DFT results

According to PBEsol, BaAu₂Ge₂ (I4/mmm, No. 139) has a volume of 22 Å3/atom.

At the LDA level, HgMg3Se4 (Amm2) shows a heat of formation of -1.0 eV/atom.

At the HSEsol level, RaAlInTe₄ (I222, No. 23) shows a calculated bandgap energy of 2.0 eV.

At the rMS-RPBEl level, potassium hexafluoroiodate (KIF₆) (R3̄, No. 148) (remark: doubtful: this method may have relaxed the cell to another structure than the given one) shows a volume of 20 Å3/atom.

According to r2SCAN, Mo₂Si (P3̄1m, No. 162) has a calculated bandgap energy of 0.0 eV.

At the PBEsol level, ScInZnSe₃ (Cmcm, No. 63) (+2% biaxial strain parallel to (010)) (remark: doubtful) shows a mean electronic dielectric constant ε_∞ of 10.86 and a polarization-averaged long-wavelength refractive index of 3.295.

According to r2SCAN+D3(BJ)-ATM, KCd₂InTe₄ (I4̄2m, No. 121) has a harmonic mean of the directional hole effective masses of 0.389 m₀.

At the WC level, ZrGa₂Al (I4̄m2, No. 119) shows a calculated bandgap energy of 0.0 eV.